crystal  case  theory  F-C distance at the transition state (a bond that the reaction breaks) [Å]  lower bound on the transition state's imaginary frequency [cm-1]
bare tetragonal SrTiO3(001), TiO2-ended  etch step CH2F2(g) → CH2F (on 1 O and 1 Ti) + F (on 1 Ti) (CH2F2 breaking its C-F bond), 1.21 nm² cell  r²SCAN+rVV10  2.02  372